Calculations on Cs2ThCl4IBr (space group Cm) with HSE06 yield a calculated smallest direct gap of 5.358 eV.